formula & symmetry & system & functional & result \\
\hline
Mg2 N2 Zn1 & #12 & at 600 kelvin & r²SCAN & lattice thermal conductivity 4.3 W m-1 K-1; isotopically pure lattice thermal conductivity 4.3 W m-1 K-1; lattice thermal conductivity κ_L for 100 nm grains 3.0 W m-1 K-1; lattice thermal diffusivity α_L 1.5 mm²/s; constant-volume volumetric heat capacity ρc_v 2.90 MJ/(m³ K); anharmonic linewidth/frequency (heat-capacity-weighted, %) 5.3 \\
layered Li2MnO3 & #12 & at 300 kelvin & r2SCAN+U & κ_ph ∥ a 12 W m-1 K-1; b-direction phonon thermal conductivity k_ph 11 W m-1 K-1; κ_L,c 7.5 W m-1 K-1 \\
Ga1 Mg1 O4 V1 & #91 & at 300 kelvin & r2SCAN+U & lattice thermal conductivity 31 W m-1 K-1; isotopically pure lattice thermal conductivity 32 W m-1 K-1; lattice thermal conductivity κ_L for 100 nm grains 13 W m-1 K-1; lattice thermal diffusivity α_L 11 mm²/s; constant-volume volumetric heat capacity ρc_v 2.93 MJ/(m³ K); anharmonic linewidth/frequency (heat-capacity-weighted, %) 0.74 \\
wurtzite-derived Mg2SbN3 & Cmc21 & at 300 K & r²SCAN & lattice thermal conductivity 42 W m-1 K-1; isotopically pure lattice thermal conductivity 43 W m-1 K-1; lattice thermal conductivity κ_L for 100 nm grains 15 W m-1 K-1; lattice thermal diffusivity α_L 19 mm²/s; constant-volume volumetric heat capacity ρc_v 2.22 MJ/(m³ K); anharmonic linewidth/frequency (heat-capacity-weighted, %) 0.48 \\